Calculated properties

Formula & System & Functional & Remark & d$_{min}$(W–W) [Å] & W-W bond length (max) [Å] & Tungsten–oxygen bond distance to the adsorbate [Å] \\
\hline
adsorbate-free W (110) facet & surface W atom (bonded to 10 W, and to O of the adsorbate; 0.1 Å above the adsorbate-free surface's top heavy atom) beside intact adsorbed AlMe2(OiPr), at a coverage of 0.88/nm² & r2SCAN+rVV10 & at best metastable, as a reacted form is lower & 2.73 & 3.22 & 2.08 \\